DFT results

| compound | symmetry | functional | largest local moment [μ_B] | μ$_{0M}$ [T] | ferromagnetic stabilization energy relative to the lowest competing magnetic order [meV per magnetic atom] | measured |
|---|---|---|---|---|---|---|
| Co1 Mn2 O4 | #88 | r2SCAN+U | 3.36 | 0.77 | -44 | Co1 Mn2 O4 (spinel): saturation moment per atom = 0.014 μB (4 K) |
| Fe3 Mn1 Ni1 O8 V1 | #2 | r2SCAN+U | 3.72 | 0.16 | -138 | - |